r2SCAN + transition-state theory with r2SCAN vibrations run on AlCu₃ (No. 59), stoichiometric crystal, with the a axis shorter than b (remark: this method missed its lab check on diffusion in compounds; leaves out a mechanism that could be faster; a lower path may exist) finished: activation energy for net-transport (not tracer) diffusion of Cu along the b axis at 300 °C = 1.89 eV, lg D of Cu parallel to b at 100 °C, mass-transport diffusivity rather than tracer diffusivity, D in cm² s⁻¹ = -26.8, lg D of Cu parallel to b at 300 °C, mass-transport diffusivity rather than tracer diffusivity, D in cm² s⁻¹ = -17.9, lg D of Cu parallel to b at 400 °C, mass-transport diffusivity rather than tracer diffusivity, D in cm² s⁻¹ = -15.4, pre-exponential factor of the net-transport (non-tracer) diffusion coefficient of Cu along the b axis = 0.06 cm²/s, activation volume ΔV* of the net-transport diffusion coefficient of Cu along b (not the tracer coefficient) = 0.84 atomic volumes
ωB97M-V without VV10//ωB97X-D3(BJ) run on gaseous RuO(OH), name: hydroxooxoruthenium (remark: not checked against measurements; a ground state's spin is unsure) finished: isotropic static electronic polarizability = 6.70 Å^3
B2GP-PLYP-D3(BJ)//ωB97X-D3(BJ) run on gas-phase bond fission of InF₂(NH₂) yielding InF(NH₂) + F (remark: not checked against measurements) finished: bond cleavage energy at 0 K = 4.57 eV
HSE06 run on CoMoB (No. 62), r2SCAN structure, axes b < a < c finished: ρ₀λ product along a (constant mean free path approximation) = 39.5 ×10⁻¹⁶ Ω m², product of bulk resistivity and electron mean free path for current along b, with constant mean free path = 26.1 ×10⁻¹⁶ Ω m², product of bulk resistivity and electron mean free path for current along c, with constant mean free path = 39.7 ×10⁻¹⁶ Ω m², resistivity-mean free path product ρλ in the constant-λ approximation (from the orientationally averaged conductivity) = 33.8 ×10⁻¹⁶ Ω m²
rev-vdW-DF2 run on reaction Hf(N(CH3)2)(NH2)* → Hf(N(CH3)2)* + NH2* on Hf/N-terminated HfN(100) (remark: the program warned about an electronic state) finished: dTS(Hf-N), breaking bond = 3.22 Å, ν_imag of the transition state (magnitude, slab frozen) = 148 cm⁻¹, transition-state net Bader charge of the adsorbate = -0.61 e, ZPE correction to Ea,fwd = 0.00 eV
transition-state theory on HSE06-D3(BJ)//r2SCAN+rVV10 with a ωB97M-V cluster correction run on (101) surface of α-cristobalite SiO₂ with 4.9 fluorine atoms per square nanometer, etch step (*O)3SiF + Cl(g) → (*O)2SiClF + *O• (Cl• breaking the Si-O back bond, from the Si side), 1.63 nm² cell (remark: r2SCAN+rVV10 missed its lab check on barriers; a lower path may exist; semilocal DFT tends to lower or remove radicals' barriers) finished: log10 of the rate constant in s⁻¹ for passage from the adsorbed state through the TS at 25 °C = -15.8
r2SCAN-D4//ωB97X-D3(BJ) run on gas-phase reaction MoO₂F₂ + HCl → MoO₂ClF + HF (remark: the same calculation in ωB97M-V missed its lab check on activation energies) finished: ΔH‡(298 K) relative to separated reactants on the singlet surface = 24.3 kJ/mol
a collision-limit estimate on r2SCAN-D4//PBE0-D3(BJ) run on the gas-phase reaction SnH2I2 → SnHI2 + H (remark: not checked against measurements) finished: log10(k∞,max/s⁻¹) at 200 °C = -12.8, log10(k∞,max/s⁻¹) at 300 °C = -7.6, log10(k∞,max/s⁻¹) at 400 °C = -3.9
PBEsol on HSE06 geometries run on SiO₂ on strain-relaxed Si₀.₇₅Ge₀.₂₅(001), model's 4 Si atoms bonded to two O and two Si in the Si0.75Ge0.25 in a stack (remark: atoms' shifts narrowly missed their lab check; one small model of the interface; the alloy is an ordered stand-in; the frozen core made Si's shifts 12% too large in test molecules) finished: average initial-state binding-energy shift ΔEB of the Si 2p level from its mean in the interior of the Si₀.₇₅Ge₀.₂₅ = 0.60 eV, lowest initial-state contribution to the silicon 2p chemical shift from the mean peak position inside the Si₀.₇₅Ge₀.₂₅ = 0.49 eV, max ΔBE(Si 2p), initial state only, vs. the mean line inside the Si₀.₇₅Ge₀.₂₅ = 0.69 eV
rev-vdW-DF2 run on Ru(Me-amd)2(CO)2 adsorbed on Ru(0001) precovered with 5.0 H per nm², 1.59 nm² cell, Me-amd: N,N'-dimethylacetamidinate (remark: this method missed its lab check on clean surfaces; the search may have missed a lower arrangement of the layer) finished: adsorption energy ΔE_ads (exothermic negative) = -3.62 eV, E_ads − E_ads(clean surface), positive if weaker = 0.02 eV
HSE06 on r2SCAN+rVV10 geometries run on unsupported 3-cation-layer ZrO₂ (111) slab cleaved from the monoclinic P21/c phase, with 4 H2O taken up on each face per 49 Å² cell (remark: not checked against measurements) finished: relative energy (references: bulk monoclinic P21/c and free H₂O, 0 K) = -42.9 meV per cation
HSE06 run on c-Si, migration of the Ge interstitial, path: the lowest for long-range travel, charge 0 (remark: a rival form or path lies close; the same calculation in r2SCAN missed its lab check) finished: lowest principal value of the migration dipole tensor, P_saddle − ⟨P_ground⟩ with the ground state averaged over its orientations (positive when it dilates the lattice) = -2.7 eV, middle principal value of the elastic dipole difference between the transition state and the orientational average of the ground state, positive for expansion = -0.6 eV, maximum eigenvalue of the elastic dipole difference P_saddle − ⟨Pgs⟩, with ⟨ ⟩ the average over orientations (positive = expansive) = 6.6 eV
HSE06 run on θ-Al₂O₃, migration of the W interstitial, path: the lowest for long-range travel along one line, charge +2 (remark: a rival form or path lies close; not checked against measurements) finished: ΔVm (> 0 if the migration barrier rises under compression) = -2.4 Å^3
r2SCAN on HSE06 geometries run on m-HfO₂, F substitutional on O neighboring an Al substitutional on Hf, charge +1, spin 1/2, on the O site with 3 Hf at a mean 2.08 Å, about C1 symmetry, nucleus: F with 2 Hf at 2.21 Å and 1 Al at 2.35 Å, part of the defect, 2.63 Å from the atom with the most spin (remark: a lower, rearranged state exists) finished: local spin population from Voronoi analysis = 0.003 electrons
RPBE on rescaled r2SCAN geometries run on NiSi₂ (No. 225), unsupported 2.18-nm-thick nanosheet with (111) faces, made, 21 atomic layers, both faces Si-terminated and cut 0.78 Å above the next Ni layer, 300 K, current along [1-21] (remark: not checked against measurements) finished: Sharvin conductance per unit width = 14.8 G₀/nm, ballistic electrical conductance divided by cross-section area = 0.519 ×10¹⁵ S/m², specific ballistic conductance (G/A) divided by its bulk value = 0.836, electrical conductivity normalized to the bulk value for the same constant relaxation time = 0.679
ωB97M-V//PBE0-D3(BJ) run on gas-phase reaction WF6 + H2O → WF5(OH) + HF (remark: not checked against measurements) finished: reaction enthalpy at 298 K = 18.3 kJ/mol, reaction free energy at 298 K and 1 bar = 12 kJ/mol, reaction free energy at 500 K and 1 bar = 7 kJ/mol, reaction free energy at 700 K and 1 bar = 2 kJ/mol